Simulation summary

Task: estimate the r²SCAN result for interstitial V in ZrB2 (space group P6/mmm) (remark: not checked against measurements; may not be converged with the cell's size).
Answer: V defect formation energy (reference: elemental bulk V) 9.97 eV

Q: What does optB86b-vdW on r²SCAN geometries give for Sn on Mo's site in Mo3Si (space group Pm-3n) (rich limits set by the pure elements or spontaneous vacancies, ignoring other compounds) (remark: not checked against measurements)?
A: The defect formation energy of dissolved Sn, Mo-rich chemical potentials, bulk Sn reference is 3.27 eV and the defect formation energy of dissolved Sn, Si-rich chemical potentials, bulk Sn reference is 2.86 eV.